Q: What does r²SCAN give for Hf2CrC3 (P63/mmc)?
A: The shear modulus is 167 GPa and the Young's modulus is 405 GPa.

Q: What does rev-vdW-DF2 give for MgAs2Br2 (R-3m)?
A: The density is 4.17 g/cm³ and the energy above competing phases is 37 meV/atom.

Task: estimate the derived from AMSET without the carriers' screening of phonons (r²SCAN's bands fitted to HSE06's, with spin-orbit coupling), and from the phonons' Boltzmann equation (r²SCAN) result for ZnSiAsP (I2₁2₁2₁).
Answer: peak figure of merit with electrons at 900 K for the lattice scaled from 300 K 0.52

Q: What does r²SCAN give for the Sr₃Ca₃Pb₂O₈ (112̄0) surface (R3m)?
A: The surface energy is 0.6 J/m².

Q: What does r²SCAN+U give for Li₃MnF₆ (P1) (remark: the magnetic order is undecided)?
A: The magnetic moment is 0.4 μB per atom.

Q: What does r²SCAN give for In14O15 (Cm)?
A: The magnetic moment is 0.0 μB per atom.

Q: What does r²SCANh give for Be2GeS4 (I-42m)?
A: The volume is 18 Å³ per atom.

Task: estimate the the Boltzmann equation for a metal (r²SCAN, scaled by Ziman's formula, with PBEsol's spin-orbit correction) result for Ac₄Cd₃In₅ (P3m1) (spin-orbit: if heavy).
Answer: phonon-limited resistivity at 77 K by Ziman's formula in r2SCAN, with any correction for spin-orbit coupling 16.68 μΩ cm